Calculations on the (110) surface plane of MgTiAu<sub>4</sub> (space group #123) (7.2 Å thick film) with MS1 (remark: doubtful: it includes the strain energy of another functional's geometry) yield a surface formation energy of 1.12 J/m².